Computed values

CdHfSi2O7 [C2] (-2.4% biaxial strain in the (100) plane, other dimensions held) was studied in DFT (PBEsol) (remark: doubtful), where its strain energy equals 16.19 meV per atom.
Within DFT (PBEsol), SiCO4 [P2_1] (-1.2% equibiaxial strain in (001)) is found to have a strain energy of 1.654 meV per atom and an avg. in-plane stress (+ = tension) of -1.789 GPa.
Sr2TiSnO6 [Fm-3m] (-2.4% [110] uniaxial strain, lateral dimensions fixed) was studied in PET-OMat-S (machine-learned potential), where its strain energy equals 6.755 meV per atom and its tension-positive uniaxial stress equals -7.075 GPa.
Within PET-OMAD-S (machine-learned potential), Na6Sn2S7 [C2/c] (-0.75% equibiaxial strain in (100)) is found to have a strain energy of 0.308 meV per atom and an avg. in-plane stress (+ = tension) of -0.280 GPa.
Ag2HgI4 [I-4] (-1.2% biaxial strain in the (001) plane) was studied in DFT (PBE), where its strain energy equals 0.537 meV per atom and its avg. in-plane stress (+ = tension) equals -0.190 GPa.
SiGe [P21/m] (+2% biaxial strain in the (001) plane, other dimensions held) was studied in MACE-MPA-0 (machine-learned potential), where its strain energy equals 9.819 meV per atom and its avg. in-plane stress (+ = tension) equals 3.444 GPa.
wurtzite CdSe [P6_3mc] (-1.5% uniaxial strain parallel to [0001]) was studied in MACE-MPA-0 (machine-learned potential), where its strain energy equals 1.152 meV per atom and its tension-positive uniaxial stress equals -0.807 GPa.
Within rigid-ion Morse (force field), tetragonal BaTiO3 [P4mm] (+0.75% biaxial strain in the (100) plane) (remark: doubtful) is found to have a strain energy of 0.912 meV per atom and an avg. in-plane stress (+ = tension) of 1.507 GPa.
Within SevenNet-l3i5 (machine-learned potential), TiNb2TaO8 [Pm] (+0.8% equibiaxial strain in (010)) is found to have a strain energy of 1.371 meV per atom and an avg. in-plane stress (+ = tension) of 2.317 GPa.
Ti2C [Fd-3m] (+3% biaxial strain in the (001) plane) was studied in PET-OMat-S (machine-learned potential), where its strain energy equals 9.228 meV per atom and its avg. in-plane stress (+ = tension) equals 3.683 GPa.
Hf2Rh [I4/mcm] (biaxially strained by +2% in the (100) plane, cell otherwise fixed) was studied in PET-OMAD-S (machine-learned potential), where its strain energy equals 11.44 meV per atom and its avg. in-plane stress (+ = tension) equals 4.735 GPa.
Within SevenNet-0 (machine-learned potential), ZnV2O6 [C2/m] (+2.4% equibiaxial strain in (100)) is found to have a strain energy of 8.589 meV per atom and an avg. in-plane stress (+ = tension) of 4.194 GPa.
Within EAM (force field), WMo4 [I4/m] (+1.5% biaxial strain in the (100) plane) is found to have a strain energy of 10.54 meV per atom and an avg. in-plane stress (+ = tension) of 6.987 GPa.
Within DFT (r2SCAN), a 2D sheet of Mo2ReS3Se3 (strained +0.75% along both in-plane axes) is found to have a strain energy of 1.402 meV per atom and a mean in-plane stress (σ_xx + σ_yy)/2 (negative in compression) of 1.121 N/m.
Within MACE-MPA-0 (machine-learned potential), Ta4Ru2N3 [C2/m] (-0.75% equibiaxial strain in (001)) is found to have a strain energy of 1.498 meV per atom and an avg. in-plane stress (+ = tension) of -2.531 GPa.
Within PBE+D3(BJ), HfSnPtSe6 [P3m1] (-1% uniaxial strain parallel to [1-100]) is found to have a strain energy of 0.799 meV per atom and a tension-positive uniaxial stress of -1.078 GPa.
Within PET-OMAD-S (machine-learned potential), monoclinic CoGe [C2/m] (+2.4% biaxial strain in the (001) plane) is found to have a strain energy of 13.68 meV per atom and an avg. in-plane stress (+ = tension) of 6.808 GPa.
CuZn2GaS4 [I-42m] (-1.5% uniaxial strain parallel to [001]) was studied in DFT-LDA, where its strain energy equals 0.846 meV per atom and its tension-positive uniaxial stress equals -0.974 GPa.
Within MEAM (force field), Si11C [Cm] ([010], [001] shear strain component = +4.5%) is found to have a strain energy of 6.415 meV per atom and a τ of 2.522 GPa.
Within DFT-LDA, Pb2TiSnO6 [P4mm] (+2% uniaxial strain parallel to [110]) (remark: doubtful: it relaxed to a cell whose proportions differ from the given one's by over 8%) is found to have a strain energy of 2.181 meV per atom and a tension-positive uniaxial stress of 2.945 GPa.
Co3Pt2Cu3 [P4mm] ([001], [110] shear strain component = +3.6%) was studied in EAM (force field), where its strain energy equals 4.012 meV per atom and its τ equals 3.020 GPa.
Within DFT (PBE), LaYS3 [P3m1] (+3.6% uniaxial strain parallel to [0001]) is found to have a strain energy of 3.432 meV per atom and a tension-positive uniaxial stress of 1.258 GPa.
zinc blende SiC (+1% equibiaxial strain in (111)) was studied in DFT (PBEsol), where its strain energy equals 3.689 meV per atom and its avg. in-plane stress (+ = tension) equals 5.676 GPa.
InGa2Sb3 [I-4m2] (-1.2% equibiaxial strain in (100)) was studied in DFT (PBEsol), where its strain energy equals 2.695 meV per atom and its avg. in-plane stress (+ = tension) equals -1.166 GPa.